DFT results

When C6H2NF5 (Cc) is calculated with r2SCAN+rVV10 shifted to the HSE06 gap, the refractive index at long wavelengths is 1.69, the electronic permittivity is 2.87, the refractive index at 589 nm is 1.73, the birefringence at long wavelengths is 0.421, the birefringence at 589 nm is 0.469 and the Abbe number is 25.
We ran r2SCAN shifted to the HSE06 gap+SOC on BaBi2B4O10 (P2_1/c) and found that its refractive index at long wavelengths is 1.98, its electronic permittivity is 3.93, its refractive index at 589 nm is 2.03, its birefringence at long wavelengths is 0.051, its birefringence at 589 nm is 0.060 and its Abbe number is 28.